Calculated properties

α-cristobalite SiO2(101) with 4.9 × 10¹⁴ NH2 groups per cm², reaction N-H* + HfCl4 → N-HfCl3* + HCl (first ligand exchange), A = 1.63 nm² per surface cell by r2SCAN+rVV10 (remark: not checked against measurements; the surface is metastable, as it has a lower form) => adsorption energy before reaction (negative if bound) -1.72 eV, reaction energy (from the separated reactants to the separated products) -0.28 eV, reaction energy (from the separated reactants to the adsorbed products, before desorption) -0.59 eV, desorption energy of the gaseous product 0.31 eV
(111)-oriented Si with 100% of its top-layer atoms carrying one CH3 apiece, etch step (*Si)3Si(CH3) + HF(g) → (*Si)2SiF(CH3) + *SiH (HF breaking the Si-Si back bond), simulation cell of 1.15 nm² by HSE06-D3(BJ)//r2SCAN+rVV10 (remark: not checked against measurements) => adsorption energy before reaction (negative if bound) -0.13 eV, reaction energy (from the separated reactants to the product) 0.33 eV
clean, fully strained Si0.5Ge0.5(001)-2×1, lattice-matched in plane to Si (strain −2.0%), reaction BH3(g) → BH2* + H* (dissociative adsorption) at the two atoms of one dimer (bare Si and bare Si), A = 2.36 nm² per surface cell by r2SCAN+rVV10 (remark: not checked against measurements; one random arrangement of the alloy) => adsorption energy before reaction (negative if bound) -2.12 eV, reaction energy (from the separated reactants to the product) -2.07 eV
H-covered 4H-SiC(000-1), reaction NH3(g) + H* → NH2* + H2(g) (exchange with a surface group; the two bonds swap partners) at a surface C atom, 0.98 nm² cell by r2SCAN+rVV10 (remark: not checked against measurements) => adsorption energy before reaction (negative if bound) -0.13 eV, reaction energy (from the separated reactants to the separated products) 1.24 eV, reaction energy (from the separated reactants to the adsorbed products, before desorption) 1.20 eV, desorption energy of the gaseous product 0.04 eV
clean germanium (001) 2×1 surface under an equibiaxial in-plane strain of +1.5%, reaction SiH2Cl2(g) → SiHCl2* + H* (dissociative adsorption) at the two atoms of one dimer (bare Ge and bare Ge), A = 2.64 nm² per surface cell by rev-vdW-DF2//r2SCAN+rVV10 (remark: not checked against measurements) => adsorption energy before reaction (negative if bound) -0.35 eV, reaction energy (from the separated reactants to the product) -1.33 eV
β-Si3N4 (0001) surface with NH2 and NH densities of 6.0 and 6.0 nm⁻², respectively, reaction N-H* + Si(nPr)(OMe)3 → N-Si(nPr)(OMe)2* + MeOH (first ligand exchange), A = 1.50 nm² per surface cell by r2SCAN+rVV10 (remark: not checked against measurements) => adsorption energy before reaction (negative if bound) -0.77 eV, reaction energy (from the separated reactants to the separated products) -0.03 eV, reaction energy (from the separated reactants to the separated products, at the best site found) -0.12 eV, reaction energy (from the separated reactants to the adsorbed products, before desorption) -0.53 eV, desorption energy of the gaseous product 0.50 eV